Simulation summary

Compound & Case & Functional & Remark & Result \\
\hline
bare C54-TiSi2(001) & surface Ti atom (bonded to H and 8 Si, and to Ge of the adsorbate; level with the adsorbate-free surface's top heavy atom; one of 2 alike) beside intact adsorbed GeH4, coverage 0.64 per nm² & PBEsol ΔSCF on r2SCAN+rVV10 geometries & its lab check passed, but had no case like this; the thin slab distorts; the surface is metastable, as it has a lower form; partly dissociated, with a bond stretched by over 18%; its calibration, in a metal, may not carry over; at best metastable, as a reacted form is lower & core-level Ti 2p3/2 binding energy (from the Fermi level, calibrated to one measured line) 453.91 eV \\
clean (100) surface of TiN & surface Ti atom (bonded to 5 N, and to N of the adsorbate; 0.1 Å below the adsorbate-free surface's top heavy atom) beside intact adsorbed N2, areal coverage of 0.86 per square nanometer & r2SCAN ΔSCF on r2SCAN+rVV10 geometries & its lab check passed, but had no case like this; its calibration, in a metal, may not carry over & core-level Ti 2p3/2 binding energy (from the Fermi level, calibrated to one measured line) 454.67 eV \\
monoclinic HfO$_{2}$(010) slab contacted on both sides by TiN(001), with a surplus of 3.7 O atoms nm⁻² & Ti atom (bonded to 1 H at 1.97 Å and 5 N at 2.02 to 2.17 Å; bonded to the added H; 4.1 Å into the electrode from the electrode's outer plane) at interstitial H (2.7 Å into the electrode from the electrode's outer plane) in a stack & PBEsol ΔSCF on r2SCAN geometries & atoms' shifts narrowly missed their lab check; one small model of the interface & core-level Ti 2p3/2 binding energy (from the Fermi level, calibrated to one measured line) 455.26 eV; core-level Ti 2p binding-energy shift (relative to the mean line inside the electrode without the defect) -0.17 eV; initial-state part of the Ti 2p shift (relative to the mean line inside the electrode without the defect) -0.18 eV; final-state (screening) part of the Ti 2p shift (relative to the mean line inside the electrode without the defect) 0.01 eV \\
(001)-oriented anatase TiO$_{2}$ after surface hydroxylation (4.7 × 10¹⁴ terminal OH groups/cm²) & Ti atom (in C9H21O3Ti; bonded to 3 O, and to 2 O of the surface) of the adsorbed product of the step O-H* + Ti(OiPr)4 → O-Ti(OiPr)3* + iPrOH, areal coverage of 0.78 per square nanometer & HSE06 ΔSCF on r2SCAN+rVV10 geometries & its lab check passed, but had no case like this; the real surface's full reconstruction is left out; its calibration, in a metal, may not carry over; the product may have lower forms; less sure for a transition metal in a compound & core-level Ti 2p3/2 binding energy (from the vacuum level of the adsorbate-free surface, calibrated to one measured line) 462.72 eV \\